First-principles data

| compound | symmetry | case | theory | remark | minimum eigenvalue of ΔP_ij = P_ij(saddle) − ⟨P_ij(ground state)⟩, averaged over orientations, P being the elastic dipole tensor (positive for expansion) [eV] | middle principal value of the elastic dipole difference between the transition state and the orientational average of the ground state, positive for expansion [eV] | highest principal value of the activation elastic dipole tensor (saddle point minus orientation-averaged ground state, positive for expansion) [eV] |
|---|---|---|---|---|---|---|---|
| α-tantalum | - | Ta-vacancy-assisted migration of Ta-site Ag, path: the lowest for long-range travel | r2SCAN | the same calculation in PBEsol missed its lab check | -1.4 | 3.7 | 3.7 |
| hexagonal lanthana | P-3m1 | La-vacancy-assisted migration of La-site Be, path: the lowest for long-range travel within one plane, charge -4 | HSE06 | the pair may not be bound; a rival form or path lies close; not checked against measurements | 4.7 | 5.6 | 22.8 |
| zinc-blende indium phosphide | F-43m | interstitial Sn (Sn(i)) diffusion, path: the lowest for long-range travel, charge 0 | PBEsol | a rival form or path lies close; the same calculation in r2SCAN missed its lab check | -1.8 | -0.8 | 3.2 |
| anatase (titanium dioxide) | - | interstitial Au (Au(i)) diffusion, path: the lowest for long-range travel, charge +1 | HSE06 | not checked against measurements | -6.3 | 2.9 | 17.9 |
| sinoite (disilicon dinitride oxide) | - | interstitial Cr (Cr(i)) diffusion, path: the lowest for long-range travel along one line, charge +2 | PBEsol | a rival form or path lies close; the supercell may bias an open shell's anisotropy; not checked against measurements | -2.7 | 0.9 | 1.4 |
| cubic boron arsenide | F-43m | interstitial C (C(i)) diffusion, path: the lowest for long-range travel, charge -2 | HSE06 | an unconfirmed saddle; not checked against measurements | -10.7 | 0.2 | 10.5 |
| zirconium silicate | I41/amd | O-vacancy-assisted migration of O-site Cl, path: the lowest for long-range travel, charge +1 | r2SCAN | not checked against measurements | -11.3 | -3.4 | 13.3 |